DFT results

R3̄ MgPSe₃(0001) on top of I4̄2d CuInS₂(101)
functional: r²SCAN+rVV10
work of separation: 0.192 J/m²
shortest distance across: 3.36 Å
interface dipole: -0.0922 eV

P4₂/mnm GeO₂(110) on I4/m Ba₂CaWO₆(110)
functional: r²SCAN+rVV10 with HSE06 band edges
valence offset (film less substrate): -0.215 eV
conduction offset (film less substrate): -0.710 eV

P63/mmc Cd(0001) on Fm-3m CeO2(111)
functional: r²SCAN+rVV10 with HSE06 band edges
remark: this method failed a lab check: a barrier's change between two metals on one substrate
electron barrier: 0.727 eV
hole barrier: 2.75 eV

I4/m Ti₄O₅(001) on top of Pm3̄m BaSnO₃(100)
functional: r²SCAN+rVV10
shortest distance across: 2.03 Å
interface dipole: -1.22 eV